DFT results

| formula | symmetry | system | functional | remark | equilibrium activation energy Q for diffusion via Hf vacancies in the Hf-rich limit, measured from its lowest-energy site [eV] | N-rich equilibrium activation enthalpy of diffusion via V_Hf, with its most stable site as the zero of energy [eV] |
|---|---|---|---|---|---|---|
| hafnium nitride | Fm3̄m | Ru impurity, chemical potentials bounded by the elemental phases or spontaneous vacancy formation, competing compounds not considered | optB86b-vdW on r2SCAN geometries | the same calculation in r2SCAN missed its lab check; this route is in doubt | 4.49 | 2.72 |